First-principles data

Formula & Symmetry & Theory & Result \\
\hline
PbMn & P213 & HISS & DOS within ~0.2 eV of E_F 0.538 states/eV per atom; spin polarization P close to the Fermi level -31.12 %; largest on-site spin moment 4.626 μ_B \\
CuWNbTa & P4mm & DFT (r2SCAN) & volume per atom 15.9 Å3/atom \\
PbCdK2O4 & I-42m & DFT (PBEsol) & elastic stiffness constant C11 53.60 GPa; elastic stiffness constant C12 57.11 GPa; elastic stiffness constant C13 45.91 GPa; elastic stiffness constant C33 94.77 GPa; elastic stiffness constant C44 0.83 GPa \\
ZnAu6Mo & P4/mmm & DFT (r2SCAN) & heat of formation 0.14 eV atom⁻¹ \\